First-principles data

According to rVV10, Mo2SSe2Te [P3m1, trigonal] (in the unit cell of Sn2SSe2Te) has a wavenumber of the lowest-lying optical phonon at the Brillouin zone centre (negative if imaginary) of 15.22 1/cm.

According to HSE06, L12 Ni3Fe [Pm-3m] has a wavenumber of the lowest-lying optical phonon at the Brillouin zone centre (negative if imaginary) of 212.3 1/cm.

At the LDA level, TiGeO4 [I41/a, tetragonal] shows a wavenumber of the lowest-lying optical phonon at the Brillouin zone centre (negative if imaginary) of 113.5 1/cm.

At the vdW-DF level, H (hydrogen) [Pa-3, cubic] (at 3 GPa) shows a wavenumber of the lowest-lying optical phonon at the Brillouin zone centre (negative if imaginary) of 66.95 1/cm.

According to PBEsol, Pb3Sn2S4Se [R3m, rhombohedral] (-0.8% isotropic strain within the (0001) plane) has a wavenumber of the lowest-lying optical phonon at the Brillouin zone centre (negative if imaginary) of 35.36 1/cm.

According to PBEsol, Pd2Ag2Al [I4/mmm, tetragonal] ([100]–[001] shear strain: +4.5%) has a wavenumber of the lowest-lying optical phonon at the Brillouin zone centre (negative if imaginary) of 81.09 1/cm.

At the r²SCAN+D3(BJ) level, γ-nitrogen shows a wavenumber of the lowest-lying optical phonon at the Brillouin zone centre (negative if imaginary) of 40.68 1/cm.

According to r2SCAN, Na3H2At [I4/mmm, tetragonal] (-1% isotropic strain within the (001) plane) has a wavenumber of the lowest-lying optical phonon at the Brillouin zone centre (negative if imaginary) of 56.52 1/cm, an average ε∞ of 3.429, an orientationally averaged refractive index in the long-wavelength limit of 1.852 and an optical anisotropy Δn (ne − no) of 0.011.

According to PET-OMAD-S (machine-learned potential), Al5Sb2As3 [Cm, monoclinic] has a wavenumber of the lowest-lying optical phonon at the Brillouin zone centre (negative if imaginary) of 59.07 1/cm.

At the HSE06 level, K2CdSiSe4 [I-42m, tetragonal] (in the unit cell of K2CdSiTe4) shows a wavenumber of the lowest-lying optical phonon at the Brillouin zone centre (negative if imaginary) of -29.08 1/cm.

According to r²SCAN+rVV10, Mg3NCl2I [Pm] has a wavenumber of the lowest-lying optical phonon at the Brillouin zone centre (negative if imaginary) of 62.60 1/cm.

At the r2SCAN level, Cd3ZnSe3Te [Pm, monoclinic] (-1.6% isotropic strain within the (010) plane) shows a wavenumber of the lowest-lying optical phonon at the Brillouin zone centre (negative if imaginary) of 33.81 1/cm.